Computed values

## C2H6Br2SSe in P21/c
r2SCAN+rVV10 results
elastic constant (C44): 1.7 GPa
elastic constant (C55): 10.6 GPa
elastic constant (C66): 6.5 GPa
elastic constant (C15): 0.0 GPa
elastic constant (C25): 0.9 GPa
elastic constant (C35): -5.2 GPa

## Ti4FeRh5 in P4/mmm
r²SCAN results
formation energy: -0.7 eV/atom